| Formula | Symmetry | Case | Theory | Remark | Conduction band minimum below the vacuum level [eV] |
|---|---|---|---|---|---|
| Sc2GeTe4 | C2/m | (40-1) surface, ending in half a plane of Ge over Te, from the bulk band edges | HSE | - | 4.18 |
| calcium selenite | P2_1/c | (001) slab, terminated by O over Ca, from the bulk band edges | HSE | - | 0.77 |
| C8H12Li2N2O13 | P2_1/m | (10-1) slab, terminated by O over 2 H, from the bulk band edges | r2SCAN+rVV10 | - | 4.31 |
| Sr5CaSe6 | C2/m | (10-1) surface, ending in Sr5CaSe6 over Sr5CaSe6, from the bulk band edges | r2SCAN+rVV10 | - | 2.24 |
| vanadium pentafluoride | Pnma | (101) slab, terminated by 3 F over V (out of VF), 2 F, 2 F, F (out of VF), VF2 and F, from the bulk band edges | r2SCAN+rVV10 | - | 7.21 |
| ordered In0.5Al0.5N | Pmc2_1 | (100) slab, terminated by AlN over InN, from the bulk band edges | r²SCAN | - | 4.35 |
| sodium yttrium oxide | C2/c | (110) slab, terminated by Na over O, from the bulk band edges | HSE | - | -0.55 |
| bismuth titanate | Pc | (010) slab, terminated by O over 3 O, from the bulk band edges | r²SCAN | - | 3.81 |
| Li2Cs2GeO4 | P-1 | (001) slab, terminated by Cs over O, from the bulk band edges | HSE | - | -1.40 |
| PdCoZnO4 | Imma | (011) slab, terminated by half a plane of Pd over Zn, from the bulk band edges | HSE | - | 4.09 |
| wurtzite-derived zinc titanium nitride | - | (010) slab, terminated by ZnTiN2 over ZnTiN2, pattern: 1 of 2 that end so, from the bulk band edges | r²SCAN | - | 2.14 |
| AgRu(SO4)2 | C2/m | (10-1) surface, ending in O over 3 O, from the bulk band edges | r²SCAN | - | 5.67 |
| Y2Ti2O7 | C2/m | (010) surface, ending in Y over 2 O, from the bulk band edges | r²SCAN | - | 1.49 |
| MoNbSr2O6 | C2/m | (11-1) slab, terminated by O over NbMoO2, from the bulk band edges | r2SCAN+U | - | 2.41 |
| PtAgAsS2 | Cmc2_1 | (100) slab, terminated by PtAgAsS2 over PtAgAsS2, from the bulk band edges | HSE | - | 5.13 |
| Pt2SrS4 | P2_1/m | (100) slab, terminated by Sr over 2 S, from the bulk band edges | r²SCAN | - | 3.65 |
| V3SrO7 | Pnma | (100) slab, terminated by Sr over 2 O, O and 2 V, from the bulk band edges | r2SCAN+U | - | 0.89 |
| Bi2AsS2 | C2/m | (100) slab, terminated by Bi over S and As, from the bulk band edges | HSE | - | 4.34 |
| Cu2SiSe3 | Cc | (001) surface, ending in half a plane of Se over 2 Cu, from the bulk band edges | HSE | - | 4.85 |
| Dy3InS6 | Pnnm | (110) surface, ending in In2S3 (out of In2S4) over S, from the bulk band edges | HSE | 4f levels left out | 5.03 |
| Zn3GeF8 | Cm | (010) slab, terminated by Zn3GeF8 over Zn3GeF8, from the bulk band edges | r²SCAN | - | 2.81 |
| Ca2ZrTiN4 | P2/m | (111) surface, ending in 2 N over Ca2ZrTi, from the bulk band edges | r²SCAN | - | 2.81 |
| YScGeO5 | C2/c | (110) surface, ending in O over YGeO, from the bulk band edges | HSE | - | 1.87 |
| InIr2Nb2Sb | I-42d | (101) slab, terminated by half a plane of Ir over NbSb, from the bulk band edges | HSE | - | 3.54 |